According to rev-vdW-DF2, *AlFI<sub>2</sub> → *AlI<sub>2</sub> + *F on NiAl(100) (Al-terminated) has a length of the breaking Al-F bond in the transition state of 2.72 Å, a magnitude of the TS imaginary frequency with the slab atoms held fixed of 61 1/cm, a transition-state net Bader charge of the adsorbate of -1.46 e and an E<sub>ZPE</sub>(TS) − E<sub>ZPE</sub>(IS) of -0.02 eV.

At the LAK on r2SCAN geometries level, an O atom (bonded to 3 Ga; 2.98 Å from the defect) at interstitial H (charge -1; as H on metal; nearest metals Ga at 1.6 Å, Ga at 2.0 Å, Ga at 2.5 Å, Ga at 3.1 Å and Zn at 3.4 Å) in amorphous Ga-Zn oxide (Ga:Zn = 2:1) (remark: such values missed their lab check; a learned potential made the glass; usually not the lowest form at this charge) shows a ¹⁷O C_Q of 5.62 MHz.

At the r2SCAN on r2SCAN+rVV10 geometries level, a surface Pt atom (bonded to 9 Pt, and to Cl of the adsorbate; level with the adsorbate-free surface's top heavy atom; one of 6 alike) beside the adsorbed product of the step TiCl3* → TiCl2* + Cl* (earlier: TiCl4 dissociates at its bond to Cl) on clean Pt(111) (coverage 0.94 × 10¹⁴ cm⁻²) (remark: the program warned about the relaxation's electronic state; the product may have lower forms) shows a net Bader charge of the platinum atom in the ground state of 0.06 e, a Bader charge on Pt in the core-hole state, including the charge of the hole of 0.10 e and a CLS_max − CLS_min for Pt 4f7/2 over like atoms (initial state) of 0.07 eV.

According to transition-state theory on r2SCAN+rVV10, the reaction Si-Si + HCl → Si-Cl + H-Si of one molecule with one Si-Si bond in glassy SiO_x at x = 1.5 (Si<sub>44</sub>O<sub>66</sub> structural model) (breaking one 2.38 Å bond picked to give a low-energy transition state, where the target Si bonds to 3 O and 1 Si and the outgoing Si to 2 O and 2 Si, making angles of 108°, 108° and 115° with the bond being broken) (remark: not checked against measurements; the glass is a bond-switching model; other bonds change too; may be several orders of magnitude too high; the highest of 2 saddles; no tunnelling or back reaction) has a log10 of the rate constant in s⁻¹ from the pre-reaction complex at 25 °C of -6.4 and a log₁₀ k<sub>eff</sub> (effective rate per bond in s⁻¹, equilibrium with 1 bar gas, 25 °C) of -7.0.

According to RPBE//rev-vdW-DF2, SiH<sub>2</sub>I on Ni/Si-terminated NiSi(111) with 1.9 Me-amd nm⁻² preadsorbed (1.54 nm² cell, Me-amd: N,N'-dimethylacetamidinate) (remark: the same calculation in rev-vdW-DF2 missed its lab check on clean surfaces; the layer rearranges into a higher form than its reference, and a lower one may exist; the search may have missed a lower arrangement of the layer) has a formation energy w.r.t. SiH<sub>4</sub>(g) + HI(g) + H<sub>2</sub>(g) of -0.89 eV.

At the r2SCAN meta-GGA level, an O atom (bonded to 4 Zn; 2.77 Å from the defect) at interstitial H (charge -1; as H on metal; nearest metals Zn at 1.6 Å, Zn at 1.7 Å, Zn at 2.4 Å, Zn at 2.5 Å and In at 3.1 Å) in non-crystalline In-Zn oxide of metal composition In:Zn = 1:5 (remark: not checked against measurements; a learned potential made the glass; usually not the lowest form at this charge; without the cell's charged background, about 0.2 eV higher per unit of positive charge; with the core hole its sign may differ) shows an O 1s BE shift (initial state only) vs. mean O BE of the defect-free film of -0.06 eV and an initial-state ΔBE(O 1s) vs. the same atom without the defect of -0.20 eV.

According to HSE06 ΔSCF on r2SCAN+rVV10 geometries, a surface Zr atom (bonded to 6 O, and to Cl of the adsorbate; 1.1 Å below the adsorbate-free surface's top heavy atom; one of 2 alike) beside intact adsorbed AlCl3 on bare monoclinic ZrO2(-111) (coverage 0.75 per nm²) (remark: its lab check passed, but had no case like this; its calibration, in a metal, may not carry over; at best metastable, as a reacted form is lower; less sure for a transition metal in a compound) has a BE(Zr 3d5/2) relative to E<sub>vac</sub> of the surface prior to adsorption (single-line experimental calibration) of 186.92 eV.

At the r2SCAN meta-GGA level, an O atom (bonded to 2 In and 1 Ga; 3.09 Å from the defect) at an O vacancy holding one H (charge +1; as H on metal; the missing O was bonded to 2 In and 1 Ga; nearest metals In at 1.9 Å, In at 2.1 Å, Ga at 2.7 Å, Ga at 3.1 Å and Ga at 3.4 Å) in In-Ga-Zn oxide (amorphous, 3:2:1 metal atomic ratio) (remark: not checked against measurements; a learned potential made the glass; without the cell's charged background, about 0.2 eV higher per unit of positive charge; with the core hole its sign may differ) shows an O 1s BE shift (initial state only) vs. mean O BE of the defect-free film of -0.10 eV and an initial-state ΔBE(O 1s) vs. the same atom without the defect of 0.05 eV.

According to r2SCAN meta-GGA, a single He atom inserted into amorphous Ti<sub>35</sub>Al<sub>15</sub>N<sub>50</sub> (average over simulation cells, zero-point energy not included) (remark: not checked against measurements; the glass itself settled at a site, which makes this unsure; a most stable site has a host atom moved to another place, and a lower one may have been missed; a learned potential made the glass) has an E<sub>s</sub> at the lowest-energy site per atom, relative to gas-phase He of 0.66 eV.

At the r2SCAN meta-GGA level, Ce_Ti-doped cubic SrTiO<sub>3</sub> (Pm-3m) at 6.25% Ti-site occupancy (1.0×10^21 cm^-3) (periodic dopants in charge state q = 0, undoped lattice parameters from r2SCAN, w/o SOC) (remark: not checked against measurements; forms that distort the whole host were lower) shows a dopant scattering strength for electrons 0.09 eV from the band edge at scattering vector 0.80 Å⁻¹, as rms matrix element times cell volume of 120 eV Å³.

According to r2SCAN meta-GGA, a complex of substitutional beryllium on the gallium site and substitutional sulfur on the arsenic site in CuAu-I ordered InGaAs<sub>2</sub> (ordered model with indium and gallium on alternate (001) planes (actual alloy mostly disordered), defect charge 0) has a q<sub>Bader</sub>(As) averaged over 2 atoms 2.9 Å from the defect center of -0.94 e, a Bader charge of one As atom 3.0 Å from the defect center of -0.94 e, a Bader charge of one Ga atom 3.2 Å from the defect center of 0.76 e, a q<sub>Bader</sub>(In) averaged over 2 atoms 3.2 Å from the defect center of 0.79 e, a q<sub>Bader</sub>(As) averaged over 2 atoms 4.2 Å from the defect center of -0.69 e and a q<sub>Bader</sub>(In) averaged over 4 atoms 4.3 Å from the defect center of 0.70 e.

According to harmonic transition-state theory on optB88-vdW//rev-vdW-DF2, SiH<sub>3</sub>CH<sub>3</sub>* → CH<sub>3</sub>* + SiH<sub>3</sub>* on tetragonal MoSi<sub>2</sub>(112) (Si-terminated) with 8.1 Cl/nm² preadsorbed (cell cross-section 1.24 nm^2) (remark: the same calculation in rev-vdW-DF2 missed its lab check on clean surfaces' barriers; the layer has a lower arrangement that the search missed; the surface itself rearranges; the layer rearranges into a higher form than its reference, and a lower one may exist; may include a further rebuilding of the surface) has a base-10 logarithm of the reaction probability per incident gas molecule at 300 °C, if not blocked by the layer of -24.6.